Simulation summary

Compound; Space group; Method; d_avg (Y site to first-shell neighbours) [Å]
yttrium orthoaluminate (YAlO₃); Cm; DFT (r2SCAN); 2.242